## Hg$_4$BeSe$_5$ (space group No. 82)
r2SCAN+rVV10 results
remark: may be too low, without LO-TO splitting
highest phonon frequency: 461 cm-1

## WRu$_3$ (space group No. 187)
r2SCAN results
highest phonon frequency: 241 cm-1
mean phonon frequency: 168 cm-1
Debye temperature of the mean phonon frequency: 322 K
widest phonon gap: 0 cm-1
zero point energy: 31.2 meV/atom
isochoric specific heat at 298 K: 0.193 J/(g K)

## Pb$_2$O$_3$ (space group No. 63)
r2SCAN+rVV10 results
highest phonon frequency: 560 cm-1
highest longitudinal phonon frequency at gamma: 560 cm-1
mean phonon frequency: 250 cm-1
Debye temperature of the mean phonon frequency: 480 K
widest phonon gap: 8 cm-1
zero point energy: 46.6 meV/atom

## LaPtSi$_2$ (space group No. 63)
r2SCAN results
highest phonon frequency: 370 cm-1
mean phonon frequency: 194 cm-1
Debye temperature of the mean phonon frequency: 373 K
widest phonon gap: 26 cm-1
zero point energy: 36.1 meV/atom
isochoric specific heat at 298 K: 0.234 J/(g K)

## YAuGeS$_3$ (space group No. 62)
r2SCAN results
highest phonon frequency: 380 cm-1
highest longitudinal phonon frequency at gamma: 380 cm-1
mean phonon frequency: 170 cm-1
Debye temperature of the mean phonon frequency: 327 K
widest phonon gap: 24 cm-1
zero point energy: 31.7 meV/atom

## BaAg$_2$SnF$_8$ (space group No. 10)
r2SCAN results
highest phonon frequency: 581 cm-1
highest longitudinal phonon frequency at gamma: 580 cm-1
mean phonon frequency: 217 cm-1
Debye temperature of the mean phonon frequency: 417 K
widest phonon gap: 104 cm-1
zero point energy: 40.4 meV/atom

## Ag$_4$TiTe$_4$ (space group No. 121)
r2SCAN+rVV10 results
highest phonon frequency: 261 cm-1
highest longitudinal phonon frequency at gamma: 255 cm-1
mean phonon frequency: 114 cm-1
Debye temperature of the mean phonon frequency: 218 K
widest phonon gap: 79 cm-1
zero point energy: 21.1 meV/atom

## SbAsSe3 (space group Pnma)
r2SCAN+rVV10 results
highest phonon frequency: 241 cm-1
highest longitudinal phonon frequency at gamma: 241 cm-1
mean phonon frequency: 121 cm-1
Debye temperature of the mean phonon frequency: 232 K
widest phonon gap: 0 cm-1
zero point energy: 22.5 meV/atom